r²SCAN+rVV10 predicts that a C atom (in C6H19HfN4; bonded to 3 H and N; one of 2 alike) of the adsorbed product of the step N-Hf(NEtMe)3* + N2H4 → N-Hf(NEtMe)2(NHNH2)* + HNEtMe (earlier: Hf(NEtMe)4 binds at N-H and loses NEtMe as HNEtMe) on β-Si₃N₄ (0001) with surface densities of 6.0 nm⁻² for NH₂ and 6.0 nm⁻² for NH (coverage 0.67 per nm²) (remark: the product may have lower forms) has a minimum C–H bond length of 1.09 Å, a maximum bond distance r_max(C–H) of 1.10 Å, a d(C–N) of 1.44 Å and a height above the topmost non-hydrogen atom of the adsorbate-free surface of 4.4 Å.